Simulation summary

amorphous ternary oxide containing indium and zinc in a mole ratio of 1 to 5, O atom (bonded to 2 In and 2 Zn; 3.14 Å from the defect) at an O vacancy (charge 0; the missing O was bonded to 2 In and 2 Zn; nearest metals In at 1.5 Å, Zn at 2.0 Å, In at 2.5 Å, Zn at 2.5 Å and Zn at 3.3 Å) by r²SCAN (remark: not checked against measurements; a learned potential made the glass; includes a lasting rearrangement of the glass; with the core hole its sign may differ) => initial-state ΔBE(O 1s) vs. the O mean in the defect-free film 0.52 eV, O 1s binding energy shift without final-state effects, relative to the same atom in the absence of the defect 0.00 eV
diamond-cubic Ge (Fd-3m, no. 227), interstitial hydrogen atom neighboring a substitutional silicon atom, at the measured lattice, charge 0, spin 1/2, about C3v symmetry, nucleus: Ge with 1 H at 1.74 Å and 3 Ge at 2.41 to 2.42 Å, with the most spin by r2SCAN on HSE06 geometries (remark: this charge is never the stable one; probably depends on the cell's size) => integrated spin magnetization in the atom's Voronoi volume 0.178 electrons
the aqueous cleavage of the Si-H bond of Si(CH3)3-H (a cluster model of hydrogen-rich SiC or SiCO) by water, 3 further explicit waters, in pure water, direct path with no adduct by ωB97M-V/C-PCM//B3LYP-D4 (remark: this method missed its lab check) => G_rel of the reactant complex (RC) at 25 °C, with the infinitely separated reactants set to zero 29.0 kJ mol⁻¹, TS1 Gibbs energy minus the sum of the isolated reactant Gibbs energies (Si-O formation, Si-H scission, T = 25 °C) 168.7 kJ mol⁻¹, Gibbs free energy change from the separated reactants to the bond-cleaved intermediate bearing a new group on the central atom at 25 °C 159.2 kJ mol⁻¹, G(TS2) − G(separated reactants) for H transfer at 25 °C 181.9 kJ mol⁻¹, ΔG of the product complex vs. separated reactants (25 °C) -60.9 kJ mol⁻¹
amorphous ternary oxide containing gallium and zinc in a mole ratio of 1 to 1, Ga atom (neighbours O at 1.82, 1.90, 1.98 and 2.25 Å; H at 1.67 Å; nearest metal Zn at 2.87 Å; 1.67 Å from the defect) at an O vacancy holding two H (charge 0; as two H on metals; the missing O was bonded to 2 Ga and 1 Zn; nearest metals Ga at 1.8 Å, Zn at 2.0 Å, Zn at 3.0 Å, Zn at 3.1 Å and Ga at 3.2 Å) by r²SCAN (remark: not checked against measurements; a learned potential made the glass; includes a lasting rearrangement of the glass; with the core hole its sign may differ) => initial-state ΔBE(Ga 1s) vs. the Ga mean in the defect-free film 0.64 eV, Ga 1s binding energy shift without final-state effects, relative to the same atom in the absence of the defect 0.42 eV